Computed values

We ran optB88-vdW//rev-vdW-DF2 on RuCl2(CO)2* → RuCl2(CO)* + CO* on Ru(0001) (remark: the same calculation in rev-vdW-DF2 missed its lab check) and found that its energy barrier for the surface reaction from the adsorbed initial state is 0.52 eV.
When SiH2Cl2(ads) → SiHCl2(ads) + H(ads) on the Mo(110) surface is calculated with r2SCAN+rVV10//rev-vdW-DF2 (remark: the same calculation in rev-vdW-DF2 missed its lab check; it probably has a faster way to split; further bonds break past the saddle), the energy barrier for the surface reaction from the adsorbed initial state is 0.02 eV and the transition-state level on the energy profile, with the gas-phase reactant as zero is -2.85 eV.